DFT results

| Crystal | Symmetry | Method | Heat of formation [eV atom⁻¹] |
|---|---|---|---|
| AlMgGe | Pnma | r2SCAN meta-GGA | -0.08 |
| C$_{4}$HN$_{7}$O$_{3}$ | P2$_{1}$/c | r2SCAN+rVV10 | 0.29 |
| Ga$_{9}$Pd$_{3}$La$_{2}$ | C2/c | r2SCAN meta-GGA | -0.65 |
| C$_{16}$H$_{32}$O$_{4}$ | P-1 | r2SCAN+rVV10 | -0.26 |
| HfLa$_{3}$Tl$_{3}$Se$_{8}$ | R-3m | r2SCAN+rVV10 | -1.59 |
| VTaAg$_{6}$Se$_{8}$ | P-4m2 | r2SCAN+rVV10 | -0.38 |
| YbRb$_{3}$F$_{6}$ | P2$_{1}$/c | r2SCAN meta-GGA | -3.44 |
| Ru$_{2}$Hf$_{3}$Mg | P4/mmm | r2SCAN meta-GGA | -0.48 |
| RbSbS2 | P-1 | r2SCAN+rVV10 | -0.87 |
| Ca3Ir2Cu2Si4 | Immm | r2SCAN meta-GGA | -0.72 |
| Hf2PdCu3Al2 | P3m1 | r2SCAN meta-GGA | -0.47 |
| C$_{13}$H$_{10}$ClNO$_{2}$ | P1 | r2SCAN+rVV10 | -0.16 |